a Ga dangling bond (backed by three N) with added SH near the interface of Si3N4 on the polar faces of GaN, 0.6 Å into the GaN from interface 1, the Ga face, (0001), of GaN against Si3N4 | DFT-HSE06 (remark: one site in one model; shallow levels aren't counted; a lower structure may be missing; the passivant also bonds to other atoms; a nearby site is lower; a lower state of another sort isn't counted; the defect moves or rebonds away from this site; the carrier is trapped on other atoms nearby; its depth differs with its charge) | preferred charge state in the p-type limit (Fermi level at the GaN VBM) 1 e | stable defect charge state at EF = EC of GaN 0.00 e